DFT results

AgF2 [P21/c]; PBE+D3(BJ); E_f -1.1 eV per atom [lab value: AgF2 (Pbca): formation enthalpy -360 kJ/mol (298 K)]
CaPb2Zr3O9 [P4mm]; PBEsol; E_f -2.8 eV per atom
ordered Mg0.125Cd0.375Zn0.5O [P3m1, #156]; PBEsol; E_f -1.4 eV per atom
MoReS4 [P-6m2]; vdW-DF (remark: doubtful: it includes the strain energy of another functional's geometry); E_f -0.8 eV per atom
Al3B2N6Y [Cm, #8]; PBE (remark: doubtful: it includes the strain energy of another functional's geometry); E_f -0.8 eV per atom
C2SiTi [R3m, #160]; RPBE (remark: doubtful: it includes the strain energy of another functional's geometry); E_f -0.1 eV per atom
K2TaNbO6 [P4/mmm]; RPBE (remark: doubtful: it includes the strain energy of another functional's geometry); E_f -2.4 eV per atom
B2 BePd [Pm-3m, #221]; PBE; E_f -0.6 eV per atom
Ga4NSb3 [Amm2, #38]; PET-OMAD-S (machine-learned potential); E_f 0.1 eV per atom
C3In5N [P63mc, #186]; PBE (remark: doubtful: it includes the strain energy of another functional's geometry); E_f 0.8 eV per atom
AuCuSn2 [Pmma, #51]; LAK (remark: doubtful: it includes the strain energy of another functional's geometry); E_f 0.1 eV per atom
In2N7Sc5 [C2/m, #12]; MACE-MPA-0 (machine-learned potential); E_f -1.3 eV per atom
Co3Pd [P-6m2, #187]; revPBE (remark: doubtful: it includes the strain energy of another functional's geometry); E_f 0.1 eV per atom
Heusler MnNi2Sb; PBE; E_f -0.1 eV per atom
As3I3P2Ti2 [Cm, #8]; PET-OMat-S (machine-learned potential) (remark: doubtful: it includes the strain energy of another functional's geometry); E_f -0.3 eV per atom
Ag4Ge4LaLi [P4mm, #99]; MACE-MPA-0 (machine-learned potential); E_f -0.2 eV per atom
Ge2O5SnZn [P3m1, #156]; optB88-vdW; E_f -1.3 eV per atom
Hf3InN4 [Pm-3m, #221]; PBE; E_f -1.1 eV per atom
ordered Ga0.6In0.4P [R3m, #160]; r²SCAN+rVV10 (remark: doubtful: it includes the strain energy of another functional's geometry); E_f -0.4 eV per atom
rutile hafnium oxide; PBE; E_f -3.4 eV per atom [lab value: HfO2 (phase not stated): formation enthalpy -3.92 eV/atom (298 K)]
Co5Fe6Ni [Cmmm, #65]; PBE; E_f 0.0 eV per atom
CO6Si2 [C2, #5]; PBEsol; E_f -2.2 eV per atom
BGa2InN4 [Pm, #6]; PW91 (remark: doubtful: it includes the strain energy of another functional's geometry); E_f -0.2 eV per atom
BaCa2F6 [P-3m1], P-3m1 order with 17% unlike pairs; PET-MAD-S 1.6+D3(BJ) (machine-learned potential); E_f -4.2 eV per atom
AlGaO6Zn3 [R3m, #160]; PBE (remark: doubtful: it includes the strain energy of another functional's geometry); E_f -1.9 eV per atom
D022 tantalum trialuminide [I4/mmm, #139]; MACE-MPA-0 (machine-learned potential); E_f -0.3 eV per atom [lab value: formation enthalpy -95.3 kJ/mol, or -0.247 eV/atom (298 K, Knudsen effusion mass spectrometry)]
NiPdSi4Ti2 [Pm, #6]; rSCAN (remark: doubtful: it includes the strain energy of another functional's geometry); E_f -0.4 eV per atom
B2 CoGa [Pm-3m]; WC; E_f -0.3 eV per atom [lab value: formation enthalpy -71 kJ/mol (B2)]
IrMoO4 [Cmmm, #65]; LDA (remark: not the ground state; doubtful: it includes the strain energy of another functional's geometry); E_f -1.7 eV per atom
ordered Sc0.25Ga0.25Al0.5N [Pm, #6]; PBE (remark: doubtful: it includes the strain energy of another functional's geometry); E_f -1.3 eV per atom
WMo [Cmmm]; LDA; E_f 0.0 eV per atom
WC-type molybdenum phosphide; PBE; E_f -0.7 eV per atom